DFT results

compound & system & method & remark & reaction enthalpy at 298 K [eV] \\
\hline
reaction Mo(PhMe)2(g) + 14 O2(g) → Mo(s) + 14 CO2(g) + 8 H2(g) & - & ωB97M(2) with measured sublimation enthalpies & the same calculation in ωB97M-V missed its lab check & -58.22 \\
reaction Ru(CH3)Cp(CO)2(g) + 16 O3(g) → Ru(s) + 6 CO2(g) + 2 CO(g) + 16 O2(g) + 4 H2O(g) & - & ωB97M-V with measured sublimation enthalpies & this method missed its lab check & -64.68 \\
reaction Ir(acac)(CO)2(g) → Ir(s) + CH3C(O)CHCCH2(g) + 1/2 CO2(g) + 3/2 CO(g) + 1/2 H2O(g) & acac: acetylacetonate & ωB97M(2) with measured sublimation enthalpies & the same calculation in ωB97M-V missed its lab check & 2.80 \\
the reaction Rh(acac)(cod)(g) + 24 H2O(g) → Rh(s) + 13 CO2(g) + 67/2 H2(g) & acac: acetylacetonate, cod: 1,5-cyclooctadiene & ωB97M-V with measured sublimation enthalpies & this method missed its lab check & 10.51 \\